First-principles data

Formula & Case & Functional & Remark & log10(R_Pt(111)/R_SiO$_2$) for uptake at 250 °C & log10(R_Pt(111)/R_SiO$_2$) for uptake at 400 °C \\
\hline
bare Pt(111) as against amorphous SiO$_2$ with 4.1 × 10¹⁴ OH/cm² & initial uptake of MoCl5 after the inhibitor trimethoxy(propyl)silane (100 Pa; a layer with a one-molecule gap in each cell wherever it stays), precursor at 10 Pa & transition-state theory on optB88-vdW//r²SCAN+rVV10 (no better than guessing on published processes) & r2SCAN+rVV10 missed its lab check on sticking probabilities; first steps on ideal surfaces, not a film's selectivity; one patch of a glass that a learned potential made; the slab has a lower form; this approach missed its lab check on selectivity; uptake on Pt(111) is rough; uptake on SiO2 may be too low & 2.3 & 2.7 \\